Computed values

DFT-PBEsol predicts that RbZnAs (P-6m2) has a min. optical phonon freq. at Γ (imag. as negative) of 69.47 1/cm, a direction-averaged lattice contribution to the thermal conductivity at 300 K of 3.453 W/m·K, a phonon thermal conductivity perpendicular to the c-axis at 300 K of 4.360 W/m·K, a phonon thermal conductivity along the c-axis at 300 K of 1.637 W/m·K and an average lattice thermal conductivity of the isotopically pure crystal at 300 K of 3.514 W/m·K.
r²SCANh predicts that stannite CZTS has a calculated energy gap of 1.1 eV.